DFT results

crystal & system & method & remark & polarization reversal barrier [meV per formula unit] & energy offset of the reversed-polarization state from the starting state, without dopant migration [meV per formula unit] \\
\hline
O-doped wurtzite AlN with O on 6.25% of anion sites and charge-compensating vacancies on 2.08% of cation sites & (0001) film at -3% biaxial strain, Al47N45O3 cell, uniform polarization reversal through the layered hexagonal structure & r²SCAN+rVV10 & not checked against measurements & 656.0 & 0.0 \\